Simulation summary

Within PBE, the (100) surface of K2S3 in Cmc21 (14.7 Å film) is found to have a valence band maximum below the vacuum level of 4.70 eV.